Simulation summary

- NbMoGe2 (Imm2, orthorhombic): DFT (PBEsol) (remark: without LO-TO splitting) highest-frequency Γ mode without LO–TO splitting 294 cm-1
- MgZn3Se2Te2 (P3m1, trigonal), -3.6% (0001) biaxial strain: SevenNet-0 (machine-learned potential) (remark: without LO-TO splitting) highest-frequency Γ mode without LO–TO splitting 294 cm-1
- MgTlBi (F-43m): WC (remark: without LO-TO splitting) highest-frequency Γ mode without LO–TO splitting 191 cm-1
- NiAgCu2 (I-4m2, tetragonal): MACE-MPA-0 (machine-learned potential) (remark: without LO-TO splitting) highest-frequency Γ mode without LO–TO splitting 219 cm-1
- In2Al2P3Sb (R3m, rhombohedral), -1% (11-20) biaxial strain: DFT (r2SCAN) (remark: without LO-TO splitting) highest-frequency Γ mode without LO–TO splitting 444 cm-1
- Sc2YGaN4 (R3m): r2SCAN+D3(BJ) (remark: without LO-TO splitting) highest-frequency Γ mode without LO–TO splitting 657 cm-1
- CaGa2SiN4 (I-42m), at 3 GPa: DFT (PBEsol) (remark: without LO-TO splitting) highest-frequency Γ mode without LO–TO splitting 843 cm-1
- Nb3VSn2 (Amm2, orthorhombic), at the lattice parameters of HfNb3Sn2: DFT (PBEsol) (remark: without LO-TO splitting) highest-frequency Γ mode without LO–TO splitting 208 cm-1
- SrCu2SiSe4 (I-42m): DFT (r2SCAN) (remark: without LO-TO splitting) highest-frequency Γ mode without LO–TO splitting 414 cm-1
- Ca2ZnCd3Ga2Al2 (C2), +2.25% shear strain between [001] and [010]: DFT (PBEsol) (remark: without LO-TO splitting) highest-frequency Γ mode without LO–TO splitting 266 cm-1
- PdTe2 (P-3m1, trigonal): hybrid DFT (HSE06) (remark: without LO-TO splitting) highest-frequency Γ mode without LO–TO splitting 188 cm-1
- InGaF6 (R-3): DFT (r2SCAN) (remark: without LO-TO splitting) highest-frequency Γ mode without LO–TO splitting 628 cm-1
- Sr2SnO4 (Cmce, orthorhombic), -3% (100) biaxial strain: hybrid DFT (HSE06) (remark: without LO-TO splitting) highest-frequency Γ mode without LO–TO splitting 794 cm-1
- GaIn4P2As3 (Imm2, orthorhombic), +2% (001) biaxial strain: DFT (r2SCAN) (remark: without LO-TO splitting) highest-frequency Γ mode without LO–TO splitting 317 cm-1
- Ba2AgAu (P3m1, trigonal): DFT (PBEsol) (remark: without LO-TO splitting) highest-frequency Γ mode without LO–TO splitting 104 cm-1
- Ca2La2O2S3 (C2/m, monoclinic): DFT (r2SCAN) (remark: without LO-TO splitting) highest-frequency Γ mode without LO–TO splitting 542 cm-1
- BeCa2O3 (Imm2, orthorhombic): MACE-MPA-0 (machine-learned potential) (remark: doubtful; without LO-TO splitting) highest-frequency Γ mode without LO–TO splitting 566 cm-1
- Fe5NiGa2 (I4/mmm, tetragonal), -2% (100) biaxial strain: DFT (PBEsol) (remark: without LO-TO splitting) highest-frequency Γ mode without LO–TO splitting 338 cm-1
- Ta2VN3 (Cm): PET-OMAD-S (machine-learned potential) (remark: without LO-TO splitting) highest-frequency Γ mode without LO–TO splitting 655 cm-1
- Cd7HgTe8 (P3m1, trigonal): PET-MAD-S 1.6 (machine-learned potential) (remark: without LO-TO splitting) highest-frequency Γ mode without LO–TO splitting 158 cm-1
- CoNi2Ag (R-3m, rhombohedral): EAM (force field) (remark: without LO-TO splitting) highest-frequency Γ mode without LO–TO splitting 282 cm-1
- In4P3N (Cm, monoclinic): GFN1-xTB (tight binding) (remark: without LO-TO splitting) highest-frequency Γ mode without LO–TO splitting 385 cm-1
- In4GaAsSb4 (Imm2, orthorhombic), under biaxial strain of +2.4% in the (001) plane, other dimensions fixed: DFT (PBEsol) (remark: without LO-TO splitting) highest-frequency Γ mode without LO–TO splitting 193 cm-1
- Ba4S3Se (Pm-3m, cubic): PET-MAD-S 1.6+D3(BJ) (machine-learned potential) (remark: without LO-TO splitting) highest-frequency Γ mode without LO–TO splitting 172 cm-1
- GaAl3N2As2 (P3m1, trigonal): DFT (r2SCAN) (remark: without LO-TO splitting) highest-frequency Γ mode without LO–TO splitting 689 cm-1
- In4AlPAs4 (Imm2, orthorhombic), uniaxial strain ε = +3% along [100]: hybrid DFT (HSE06) (remark: without LO-TO splitting) highest-frequency Γ mode without LO–TO splitting 348 cm-1
- Cu4Bi (I4/m): DFT (PBEsol) (remark: without LO-TO splitting) highest-frequency Γ mode without LO–TO splitting 187 cm-1
- MgCd2Se3 (Cmc2_1, orthorhombic), -1% (001) biaxial strain: hybrid DFT (HSE06) (remark: without LO-TO splitting) highest-frequency Γ mode without LO–TO splitting 283 cm-1
- Sn2Sc2Te5 (P-3m1, trigonal): rVV10 (remark: without LO-TO splitting) highest-frequency Γ mode without LO–TO splitting 215 cm-1
- Sn3ZnO4 (Pm): DFT (PBEsol) (remark: without LO-TO splitting) highest-frequency Γ mode without LO–TO splitting 560 cm-1
- La2TaNb3Rh4 (C222, orthorhombic): PET-OMat-S (machine-learned potential) (remark: without LO-TO splitting) highest-frequency Γ mode without LO–TO splitting 249 cm-1
- C11b Ti2Pd, -3% (100) biaxial strain: DFT (PBEsol) (remark: without LO-TO splitting) highest-frequency Γ mode without LO–TO splitting 326 cm-1